Computed values

Formula  Space group  Functional  Remark  Result
orthorhombic EuPdSb  Pnma  DFT (PBE)  -  crystallographic density D_x 8.77 g cm⁻³; E_compound − E_competing phases -104 meV atom⁻¹; cohesive energy E_c 3.76 eV/atom; total DOS at the Fermi energy 1.03 per eV per atom
tetragonal Ti5PdSb2  I4/mcm  DFT (PBE)  -  calculated energy band gap 0.00 eV
monoclinic bismuth orthoborate  P2_1/c  HSE06 hybrid DFT  -  calculated smallest direct band-gap energy E_g,dir 4.48 eV
tetragonal lithamide  -  AFQMC on cohesion (against r2SCAN)  -  AFQMC correction to E_coh 0.05 eV/atom
Ti2Pd2In  P4/mbm  r2SCAN meta-GGA  -  rigidity modulus 41.6 GPa; elastic modulus (E) 114 GPa
orthorhombic LaCrSe3  Pnma  DFT (PBE)  -  formation enthalpy -1.29 eV/atom
tetragonal MnCo2H3  I4_1/amd  r2SCAN meta-GGA  -  formation enthalpy -0.01 eV/atom
Ba2PuTaO6  Fm-3m  r2SCAN meta-GGA  the magnetic order is undecided  maximum local magnetic moment 4.26 Bohr magnetons; μ_0M_s 0.37 T; ferromagnetic stabilization energy relative to the lowest competing magnetic order 0.0 meV per magnetic atom
cubic KNaO  P-43m  r2SCAN meta-GGA  -  formation enthalpy -1.20 eV/atom
cubic Li2MgGe  Fm-3m  DFT (PBE)  -  crystallographic density D_x 2.87 g cm⁻³; E_compound − E_competing phases 60 meV atom⁻¹; cohesive energy E_c 2.40 eV/atom; total DOS at the Fermi energy 0.20 per eV per atom
monoclinic (SCl3)2(S2O7)  C2  r2SCAN+D4  -  crystallographic density D_x 2.08 g cm⁻³; E_compound − E_competing phases 83 meV atom⁻¹
La3GeC  P4/mmm  r2SCAN meta-GGA  -  net magnetic moment μ 0.20 μB/atom